- α-cristobalite SiO<sub>2</sub>(101) surface with 4.9 single silanol groups per nm², band of the symmetric C-H stretch of CH3 bonded to Si (3 modes per cell) at the reacting site before the step O-SiMe3* + AlCl3 → O-AlCl2* + SiMe3Cl (earlier: SiMe3(NMe2) binds at O-H and loses NMe2 as HNMe2), cell area 1.6 nm²: DFT (PBEsol) (remark: not checked against measurements) integrated IR absorption intensity per cell, polarised along the surface normal 1.6 km/mol